{"compound": "cubic HfRhIrZn", "space_group": "F-43m", "method": "r2SCAN meta-GGA", "relative increase in electrical resistivity with temperature at 300 K [% per K]": 0.35, "specific electrical resistance at 77 K [micro-ohm cm]": 1.8, "8 nm wire resistivity at 300 K along the best of three axes [micro-ohm cm]": 79, "current-weighted MFP at 300 K [nm]": 49, "Drude lifetime τD at T = 300 K [fs]": 66, "electronic thermal conductivity from the Wiedemann–Franz law at 300 K [W/m·K]": 71}
{"compound": "hexagonal YPdIn", "space_group": "P-62m", "method": "r2SCAN meta-GGA", "relative increase in electrical resistivity with temperature at 300 K [% per K]": 0.35, "specific electrical resistance at 77 K [micro-ohm cm]": 10, "8 nm wire resistivity at 300 K along the best of three axes [micro-ohm cm]": 35, "current-weighted MFP at 300 K [nm]": 4.4, "Drude lifetime τD at T = 300 K [fs]": 6.7, "electronic thermal conductivity from the Wiedemann–Franz law at 300 K [W/m·K]": 14}